Relaxed structures from a DFT study of Zn on Hf's site near the interface of amorphous HfO2 on amorphous InGaZn4O7

They can include metastable forms and reference structures, such as a clean host or a free molecule. Learned potentials proposed many of the starting structures, and made any amorphous part.

A periodic cell (Ga22Hf79In22O314Zn89, charge -1, net moment 1 μB), relaxed in HSE06:
526
Lattice="11 11 0 -11 11 0 0 0 26.5684" pbc="T T T"
O 4.386 8.286 0.094
O -6.631 8.611 0.131
O -0.166 7.095 0.528
O -0.056 18.102 0.532
O 2.944 17.479 0.639
Zn 2.472 8.443 0.772
In 1.488 13.512 0.831
In 1.453 2.503 0.867
O -4.269 8.947 0.944
O -1.321 9.507 0.89
O -1.289 20.468 0.858
O 6.724 8.929 0.951
Zn 0.053 10.869 1.008
O 2.519 6.548 1.15
Zn -3.69 7.08 1.118
Zn -3.616 18.097 1.11
Zn 0.165 21.757 1.05
O -4.885 16.587 1.151
O -4.85 5.5 1.309
Zn 4.471 6.61 1.446
O 1.781 10.065 1.396
Zn 5.884 12.718 1.385
O 1.299 15.472 1.445
O 1.109 4.413 1.482
Zn -8.133 8.371 1.452
O -9.133 9.967 1.541
In 7.977 10.478 1.531
O 5.101 10.904 1.469
O -5.85 10.98 1.519
Zn -5.155 12.809 1.519
In -3.059 10.491 1.591
O -0.124 1.523 2.027
O -0.176 12.643 1.99
Zn 4.414 17.019 1.955
Zn -0.844 7.937 2.196
Zn 3.276 11.019 2.152
Zn -7.683 11.094 2.201
O 7.836 12.422 2.182
Zn -0.814 18.9 2.18
O -3.222 12.425 2.286
Zn -5.489 9.153 2.541
O 2.606 12.842 2.47
O -8.373 12.918 2.499
Zn 5.515 9.211 2.602
O 5.407 14.134 2.595
O -5.681 14.294 2.598
Ga -1.688 2.329 2.746
O -2.125 4.084 2.654
Zn -4.099 4.309 2.688
Ga -1.754 13.389 2.749
O -2.216 15.138 2.68
Zn -4.232 15.506 2.704
Zn 1.687 5.701 2.791
O -2.589 7.23 2.783
O -2.561 18.224 2.771
O -6.769 7.782 2.875
O 4.665 7.608 3.064
Zn 1.48 16.161 3.196
O 0.111 6.587 3.59
O -3.947 9.939 3.593
O 7.106 10.013 3.578
O 3.468 16.388 3.599
Zn 1.021 1.736 3.706
Zn 0.954 12.853 3.699
In 3.731 14.181 3.723
O 0.11 17.481 3.652
O -0.715 9.191 3.94
In -7.287 14.237 3.85
O -0.746 20.141 3.913
O 3.199 5.335 3.96
O -6.992 10.547 4.024
O 4.034 10.504 3.96
In -1.929 5.665 4.07
In -1.976 16.686 4.131
Zn -2.769 8.631 4.405
Zn 8.226 8.656 4.383
Zn -5.195 11.222 4.425
Zn 5.801 11.253 4.413
O 1.721 14.525 4.42
O -1.034 1.868 4.479
O -1.051 12.891 4.477
O -3.908 4.849 4.598
Ga 3.782 7.01 4.559
O 2.276 8.286 4.646
O -3.954 15.933 4.628
Ga 3.622 18.016 4.599
O 2.193 19.307 4.564
Zn -0.868 10.955 4.719
Ga 0.453 7.953 4.775
Zn 10.195 10.922 4.76
Ga 0.404 18.93 4.767
O 1.954 2.909 5.047
O -5.875 13.055 5.03
O -9.738 11.199 5.081
O 1.328 11.311 5.087
O 4.99 13.054 5.062
Ga -8.273 9.99 5.158
Ga 2.78 10.005 5.159
Zn -4.592 14.387 5.51
Zn 6.347 14.357 5.493
O -2.724 7.157 5.654
O -5.95 7.385 5.695
O -2.709 18.206 5.663
O -0.926 4.926 5.781
Zn 1.076 4.537 5.894
O 4.976 7.307 5.927
Zn 1.049 15.682 5.901
O -0.958 15.964 5.86
Zn -4.47 6.137 6.035
Zn -1.437 3.034 6.097
O -2.081 10.459 6.132
Zn -1.415 14.058 6.104
O 9.003 10.471 6.197
Zn -4.46 17.155 6.151
O 2.401 17.068 6.259
O -4.971 10.841 6.417
O 6.068 10.846 6.377
Ga 1.378 1.547 6.471
O 2.162 5.935 6.607
O 0.039 7.935 6.558
Ga 1.22 12.345 6.645
O 0.119 18.926 6.574
O 7.758 13.43 6.734
Zn -5.652 8.984 6.753
Zn 5.365 8.993 6.807
Zn 4.678 12.249 6.799
Zn -6.267 12.351 6.78
O -3.202 13.437 6.762
O -7.731 9.487 6.881
O 3.422 9.7 6.871
O 0.467 13.983 6.915
O -5.637 15.478 6.931
O 5.387 15.528 6.893
Ga -3.306 11.525 6.966
Ga 7.722 11.522 6.953
O 0.316 2.937 7.067
In -1.515 6.524 7.274
In -1.521 17.61 7.325
Zn -0.822 9.562 7.355
O -8.064 12.18 7.408
Zn -0.669 20.612 7.39
Zn 3.717 5.292 7.516
O 2.857 12.22 7.463
Zn 3.727 16.296 7.491
Zn 2.036 18.667 7.543
O -10.544 11.242 7.677
O 0.179 11.262 7.719
Zn 1.799 7.441 7.759
O -3.323 5.508 8.005
O -3.37 16.568 7.994
O -4.65 8.343 8.354
O 6.375 8.374 8.408
Ga -8.431 10.512 8.416
In 6.611 14.657 8.415
Ga 2.678 10.452 8.47
O -5.703 13.031 8.537
O 5.273 13.025 8.508
In -4.398 14.678 8.457
Zn 0.656 3.923 8.747
O -0.286 5.636 8.742
Zn 0.655 14.899 8.708
O -0.33 16.573 8.732
O -1.556 19.419 8.735
O -1.592 8.405 8.761
O 1.5 9.042 8.841
O -3.276 11.263 8.77
O 7.721 11.293 8.761
O 3.53 17.886 8.844
O 2.618 15.162 8.903
O 1.521 20.033 8.895
O 2.618 4.12 8.999
O 3.526 6.887 8.953
Zn -7.647 13.34 9.223
Zn 3.336 13.362 9.197
Ga 0.274 0.971 9.364
Zn -6.378 8.39 9.446
Ga 0.269 11.92 9.443
Zn 4.644 8.365 9.512
In -4.259 6.469 9.584
O -6.838 10.27 9.565
O 4.211 10.26 9.614
Zn -5.267 11.506 9.614
Zn 5.766 11.545 9.632
In -4.256 17.483 9.636
O -0.341 2.599 9.824
In -3.283 9.341 9.795
In 7.757 9.371 9.783
O -0.27 13.593 9.809
O 2.057 11.732 9.851
O -8.943 11.806 9.861
O 5.364 15.909 10.031
O -5.605 15.898 10.074
In -0.053 8.955 10.287
O 10.153 10.895 10.327
In -0.026 19.957 10.297
O -0.857 10.882 10.4
Zn -2.754 12.353 10.443
Zn 8.302 12.381 10.417
O -3.6 14.135 10.425
O 7.375 14.133 10.408
In 3.321 16.517 10.448
In 3.343 5.481 10.5
Ga -0.735 5.952 10.469
Ga -0.717 16.934 10.463
O -4.939 7.995 10.841
O -2.579 6.134 10.883
O 6.067 7.991 10.9
O -2.559 17.138 10.889
O 4.072 13.105 11.034
O 0.51 7.149 11.088
O -4.096 10.977 11.097
O 6.941 10.992 11.095
O -6.896 13.087 11.07
O 0.513 18.131 11.096
Zn -5.403 14.336 11.384
Zn 5.574 14.361 11.352
O -2.07 8.877 11.494
In -7.675 10.985 11.508
In 3.335 10.985 11.532
O -2.04 19.886 11.479
Zn -2.568 4.279 11.63
Zn -2.565 15.29 11.649
O -0.574 4.573 11.707
O -0.571 15.561 11.712
Zn -0.211 2.634 11.763
Zn -0.233 13.63 11.764
O -9.406 9.817 11.949
O 1.609 9.802 11.947
O 2.302 4.601 12.118
O 3.716 6.892 12.133
O 2.308 15.617 12.076
O 3.711 17.922 12.062
Zn 2.059 7.949 12.173
Zn -1.58 10.623 12.242
Zn 9.456 10.644 12.205
Zn 2.06 18.966 12.17
O -1.916 12.604 12.299
O 9.099 12.61 12.292
Zn -8.236 13.67 12.412
Zn 2.748 13.683 12.392
Zn -2.706 7.396 12.545
Ga -5.828 7.958 12.535
Zn -2.694 18.414 12.546
Ga 5.167 7.953 12.598
O -6.299 9.738 12.575
O 4.713 9.746 12.599
Zn -4.644 10.792 12.941
Zn 6.383 10.786 12.931
O 1.028 1.854 12.99
O 1.022 12.843 12.973
Zn 0.569 5.446 13.072
Zn 0.558 16.468 13.068
O -5.847 15.016 13.188
O 5.148 15.021 13.166
O -4.472 7.048 13.422
O 6.555 7.039 13.441
O 3.722 11.954 13.448
O -7.269 11.938 13.468
O -2.818 4.11 13.558
Zn 3.494 5.126 13.641
O -2.814 15.111 13.573
Zn 3.483 16.116 13.624
Zn -9.951 10.881 13.697
Zn 1.05 10.866 13.691
O 1.38 7.127 13.787
O -4.456 12.624 13.786
O 6.544 12.623 13.778
Ga 8.271 13.28 13.849
O 1.398 18.134 13.783
O -1.466 6.674 13.891
O -0.8 9.985 13.886
Ga -2.729 13.279 13.864
O -1.45 17.672 13.888
O -0.801 20.989 13.867
Zn -4.509 5.098 13.971
Zn -4.506 16.099 13.984
Zn -0.264 8.13 14.33
O -3.843 9.609 14.292
O 7.158 9.598 14.29
Zn -0.252 19.137 14.325
O 2.965 3.203 14.426
O 2.952 14.209 14.4
O -0.07 4.281 14.646
Zn -6.936 10.269 14.606
Zn 4.075 10.272 14.602
O -0.069 15.279 14.639
O 4.513 8.207 14.733
Hf -6.19 13.241 14.687
Hf 4.808 13.244 14.669
O -6.496 8.23 14.75
O -8.828 9.74 14.91
O 2.187 9.738 14.901
Hf 1.14 2.708 14.994
Hf 1.132 13.697 14.976
O -1.702 12.54 15.193
O 9.291 12.537 15.182
Hf -1.724 16.265 15.349
Hf -1.723 5.272 15.351
Hf 2.569 7.722 15.422
Hf -2.265 10.343 15.377
Hf 8.737 10.34 15.363
O 3.103 16.768 15.44
Hf 2.573 18.726 15.431
O 3.096 5.765 15.458
Hf -4.503 7.862 15.525
Hf 6.504 7.853 15.536
O -3.739 5.908 15.609
O -10.034 11.878 15.607
O 0.97 11.866 15.602
O -3.737 16.903 15.63
O -6.233 11.707 16.035
O 4.771 11.694 16.009
O 5.099 14.776 16.034
O -2.536 8.363 16.11
O -5.89 14.774 16.058
O -2.53 19.356 16.102
O -2.807 3.777 16.239
O 0.635 7.971 16.159
O -2.808 14.773 16.248
O 0.637 18.951 16.156
O 7.53 11.466 16.545
O -0.765 10.015 16.631
O -3.47 11.476 16.556
O -0.759 21.009 16.611
O 1.824 3.326 16.829
O 1.825 14.315 16.803
Hf -9.704 10.289 16.868
Hf 1.296 10.275 16.864
O -5.615 6.581 17.015
O 5.369 6.563 17.027
O -5.125 9.116 17.016
O 5.868 9.096 17.02
Hf 3.385 4.634 17.135
O -1.18 6.042 17.134
Hf 3.382 15.632 17.115
O -1.189 17.032 17.135
O -8.112 8.773 17.207
O 2.888 8.761 17.194
Hf -2.279 13.078 17.239
Hf 8.724 13.075 17.219
Hf -4.407 4.722 17.371
Hf -4.414 15.716 17.382
Hf -0.916 19.044 17.449
Hf -0.922 8.052 17.46
Hf -5.157 11.084 17.674
Hf 5.84 11.062 17.658
O -0.758 3.516 18.061
O -9.074 11.707 18.085
O 1.935 11.692 18.08
O -0.755 14.513 18.062
Hf -6.524 7.938 18.184
Hf 4.446 7.909 18.2
O -0.859 1.04 18.296
O 2.963 6.213 18.326
O -0.856 12.038 18.303
O -3.758 13.878 18.348
O 7.231 13.856 18.322
O 2.978 17.222 18.311
Hf 0.899 2.314 18.523
Hf 0.904 13.301 18.502
O -6.123 15.262 18.52
O 4.879 15.262 18.491
O 0.305 20.396 18.634
O -3.322 5.803 18.741
O 0.313 9.389 18.651
O -3.326 16.832 18.758
O -2.263 8.664 18.918
O -2.266 19.663 18.898
O -6.272 9.892 18.966
O 4.719 9.867 18.966
O -3.512 11.305 19.016
O 7.483 11.281 18.998
O 2.316 3.796 19.247
Hf -1.451 5.097 19.197
O -5.909 12.506 19.237
O 5.069 12.478 19.193
O 2.314 14.794 19.201
Hf -1.451 16.094 19.189
O 0.311 17.859 19.333
O 0.306 6.856 19.369
Hf -1.652 10.605 19.571
Hf 9.346 10.597 19.554
O -5.369 7.428 19.829
O 5.604 7.387 19.838
Hf 1.846 5.666 20.116
Hf -6.822 14.246 20.126
Hf 4.177 14.22 20.076
Hf 1.851 16.669 20.075
Hf 7.644 7.652 20.247
Hf -3.346 7.685 20.302
Hf -3.808 12.99 20.341
Hf 7.195 12.975 20.303
Hf 1.062 19.751 20.35
O -2.361 3.619 20.369
Hf 1.047 8.74 20.378
O -2.353 14.631 20.388
O 0.622 1.995 20.526
Hf 4.334 10.966 20.541
O 0.627 12.989 20.506
O 2.763 7.573 20.577
O -8.611 10.296 20.555
O 2.382 10.285 20.587
Hf -6.655 10.973 20.557
O 2.753 18.559 20.613
O -0.065 4.663 20.734
O -0.056 15.669 20.718
O 8.967 12.103 20.837
O -2.029 6.391 20.936
O -2.027 12.121 20.851
O -2.013 17.4 20.915
O -0.13 21.328 21.032
O -0.141 10.325 21.053
O 5.883 14.393 21.098
O -5.1 14.457 21.133
O 3.578 5.02 21.23
O -7.686 12.661 21.188
O 3.312 12.656 21.161
O 3.564 15.98 21.182
O -2.671 9.499 21.274
O 8.339 9.496 21.271
O -4.858 11.513 21.441
O 6.145 11.496 21.394
Hf -1.011 2.716 21.569
Hf -0.977 13.726 21.559
Hf -6.32 7.366 21.661
Hf 4.645 7.414 21.676
Hf -9.433 11.69 21.823
Hf 1.565 11.701 21.832
O -6.307 9.434 21.882
O 4.701 9.434 21.89
O -0.034 18.973 22.039
O 6.7 7.927 22.109
O -0.058 7.973 22.083
O -4.316 7.97 22.162
O 1.375 5.941 22.346
O 1.403 16.928 22.301
Hf -0.773 16.886 22.442
Hf -0.791 5.874 22.473
O -5.283 5.856 22.637
Hf -4.45 10.028 22.735
Hf 6.606 10.027 22.674
O -3.187 13.511 22.676
O 7.836 13.507 22.653
Hf -1.148 9.828 22.834
Hf -1.109 20.846 22.821
O -0.157 1.153 22.93
O 5.637 5.914 22.889
O -0.159 12.173 22.93
O 1.728 14.265 22.949
O -9.396 9.719 22.995
O 1.582 9.714 23.035
Hf -4.449 15.043 23.018
Hf 6.531 15.037 22.967
O 1.77 3.33 23.065
Hf 2.968 15.666 23.139
O -0.719 3.919 23.182
Hf 2.982 4.764 23.224
O -0.714 14.945 23.181
O 3.455 7.274 23.284
O -2.757 5.454 23.44
O -2.758 16.459 23.389
O 3.559 18.281 23.352
Hf 1.536 18.698 23.443
Hf 1.488 7.706 23.534
O -2.742 10.864 23.538
O 8.284 10.854 23.536
O 4.609 14.444 23.623
O -6.375 14.474 23.661
O -2.118 19.22 23.728
O -2.198 8.235 23.761
O -8.655 11.989 23.764
O 2.361 11.992 23.762
Hf -3.921 7.049 24.087
Hf -3.838 18.103 24.052
O -5.282 11.558 24.227
O 5.713 11.59 24.157
Hf 0.541 2.461 24.492
O -0.098 6.692 24.489
O -4.991 8.859 24.507
O 6.143 8.896 24.455
Hf 0.545 13.484 24.474
O -0.035 17.708 24.46
Hf 7.724 12.453 24.649
O -0.311 9.699 24.736
Hf -3.248 12.46 24.662
O -0.237 20.664 24.724
Hf 4.084 12.81 24.821
Hf -6.968 12.866 24.846
O 2.462 16.673 24.846
Zn -1.885 4.082 24.877
Zn -1.862 15.102 24.883
O 2.496 5.709 24.985
Hf -9.175 10.427 24.982
Hf 1.769 10.455 24.985
O -3.811 14.536 24.983
O 7.156 14.53 24.957
O -1.486 2.056 25.087
O 5.634 5.989 25.109
O -1.466 13.091 25.081
O -5.435 6.084 25.246
Zn 3.961 7.142 25.192
O 2.127 19.405 25.264
O 1.972 8.45 25.369
Hf -7.097 7.167 25.46
O 2.4 2.859 25.633
Hf -1.209 8.102 25.641
O 2.409 13.88 25.575
Hf -1.133 19.089 25.627
O -0.035 4.077 25.706
O 3.656 10.898 25.698
O -7.353 10.997 25.732
O -0.014 15.109 25.718
O -2.874 7.022 25.903
O -2.824 18.032 25.885
O 0.807 0.857 26.041
O 0.777 11.925 26.013
Hf 5.506 10.001 26.082
Hf -5.458 10.17 26.075
Zn 5.88 15.361 26.25
O -3.693 11.311 26.289
O 7.214 11.268 26.26
Zn -5.119 15.285 26.28
Hf 1.027 5.635 26.407
O -5.877 13.507 26.378
O 5.098 13.548 26.356
Hf 1.098 16.638 26.384
